Crystal	Space group	Theory	Remark	Formation enthalpy [eV per atom]
Mg₂CuInSe₄	I4̄2m, #121	PBEsol+D3	doubtful: it includes the strain energy of another functional's geometry	-0.80